DFT results

r2SCAN run on tetragonal VNi14Sb (P4/mmm) finished: V/N = 11.2 Å³/atom
r2SCAN run on orthorhombic Ca3Au9Zn2 (Immm) finished: N(E_F) including spin-orbit coupling = 0.34 per eV per atom
r2SCAN run on tetragonal Y2RuAu (P4/mmm) finished: shortest Y–Ru bond length = 2.95 Å, shortest Y–Au bond length = 3.10 Å
r2SCAN run on C15 LaNi2 (Fd-3m) finished: bulk modulus B_0 = 110 GPa